Simulation summary

Q: What does r2SCAN, with independent particles give for L21 TbCu2In?
A: The imaginary part of the film's refractive index at 365 nm is 2.33 and the 365 nm refractive index (RI) of the film is 2.53.

Task: estimate the r2SCAN, with independent particles result for FeRh5Ga4 [P4/mmm].
Answer: imaginary part of the film's refractive index at 365 nm 2.74 and 365 nm refractive index (RI) of the film 2.55

Task: estimate the r2SCAN+U with the gap of HSE06, with independent particles result for geikielite (MgTiO3) [R-3].
Answer: imaginary part of the film's refractive index at 365 nm 0.00 and 365 nm refractive index (RI) of the film 2.20

Q: What does r2SCAN, with independent particles give for BaAuSi [P213]?
A: The imaginary part of the film's refractive index at 365 nm is 2.67 and the 365 nm refractive index (RI) of the film is 2.04.

Q: What does r2SCAN, with independent particles give for PdS (palladium sulfide) [P42/mmc]?
A: The imaginary part of the film's refractive index at 365 nm is 2.38 and the 365 nm refractive index (RI) of the film is 2.36.

Q: What does r2SCAN, with independent particles give for Tb7Se8 [Fm-3m]?
A: The imaginary part of the film's refractive index at 365 nm is 0.65 and the 365 nm refractive index (RI) of the film is 2.47.

Q: What does r2SCAN, with independent particles give for LaPtGe [I41md]?
A: The imaginary part of the film's refractive index at 365 nm is 2.06 and the 365 nm refractive index (RI) of the film is 2.59.

Task: estimate the r2SCAN, with independent particles result for Sc3Co4P4 [Immm].
Answer: imaginary part of the film's refractive index at 365 nm 2.30 and 365 nm refractive index (RI) of the film 2.69

Q: What does r2SCAN, with independent particles give for MnCu3 [Pm-3m]?
A: The imaginary part of the film's refractive index at 365 nm is 3.07 and the 365 nm refractive index (RI) of the film is 1.52.

Q: What does r2SCAN with the gap of HSE06, with independent particles give for CaHf(BO3)2 [R-3]?
A: The imaginary part of the film's refractive index at 365 nm is 0.00 and the 365 nm refractive index (RI) of the film is 1.81.

Task: estimate the r2SCAN+rVV10, with independent particles result for MnAl3 [I4/mmm].
Answer: imaginary part of the film's refractive index at 365 nm 3.35 and 365 nm refractive index (RI) of the film 2.75

Q: What does r2SCAN, with independent particles give for UNi2Si2 [I4/mmm]?
A: The imaginary part of the film's refractive index at 365 nm is 1.71 and the 365 nm refractive index (RI) of the film is 2.76.

Q: What does r2SCAN, with independent particles give for MnFe2B4 [Immm]?
A: The imaginary part of the film's refractive index at 365 nm is 2.22 and the 365 nm refractive index (RI) of the film is 2.65.

Task: estimate the r2SCAN, with independent particles result for TbCdSn [P63/mmc].
Answer: imaginary part of the film's refractive index at 365 nm 2.82 and 365 nm refractive index (RI) of the film 2.84

Q: What does r2SCAN+rVV10 with the gap of HSE06, with independent particles give for Cu2ZnSiTe3S [Cm]?
A: The imaginary part of the film's refractive index at 365 nm is 0.89 and the 365 nm refractive index (RI) of the film is 3.66.

Q: What does r2SCAN+rVV10, with independent particles give for CuHg2Te3 [Imm2]?
A: The imaginary part of the film's refractive index at 365 nm is 1.40 and the 365 nm refractive index (RI) of the film is 2.54.

Task: estimate the r2SCAN, with independent particles result for ScHf2Sb [I-4].
Answer: imaginary part of the film's refractive index at 365 nm 2.10 and 365 nm refractive index (RI) of the film 2.53

Task: estimate the r2SCAN with the gap of HSE06, with independent particles result for RbCr3S5 [C2/m].
Answer: imaginary part of the film's refractive index at 365 nm 1.15 and 365 nm refractive index (RI) of the film 3.25

Q: What does r2SCAN, with independent particles give for Fe2Co3Ge [P-3m1]?
A: The imaginary part of the film's refractive index at 365 nm is 3.07 and the 365 nm refractive index (RI) of the film is 2.53.

Q: What does r2SCAN, with independent particles give for Hf4GaN2 [Cmcm]?
A: The imaginary part of the film's refractive index at 365 nm is 2.39 and the 365 nm refractive index (RI) of the film is 2.51.

Q: What does r2SCAN, with independent particles give for MnFe2Co3 [P4/mmm]?
A: The imaginary part of the film's refractive index at 365 nm is 3.44 and the 365 nm refractive index (RI) of the film is 2.86.

Task: estimate the r2SCAN with the gap of HSE06, with independent particles result for MgGeAs2 [I-42d].
Answer: imaginary part of the film's refractive index at 365 nm 1.16 and 365 nm refractive index (RI) of the film 3.41

Task: estimate the r2SCAN, with independent particles result for FeB-type zirconium monosilicide.
Answer: imaginary part of the film's refractive index at 365 nm 2.44 and 365 nm refractive index (RI) of the film 2.92

Task: estimate the r2SCAN, with independent particles result for YNiSi [P4/nmm].
Answer: imaginary part of the film's refractive index at 365 nm 1.99 and 365 nm refractive index (RI) of the film 2.59